Calculated properties

* magnesia, N_{O}–N_{O} complex, charge -1, spin 1/2, about D2h symmetry, nucleus: Mg with 5 O at 2.11 to 2.13 Å and 1 N at 2.12 Å, 2.12 Å from the atom with the most spin, mean of 4 alike: r2SCAN on HSE06 geometries (remark: the isotropic part lacks core polarization) A_iso(²⁵Mg) -2.80 MHz, ²⁵Mg axial hyperfine parameter b (A∥ = a + 2b) -0.83 MHz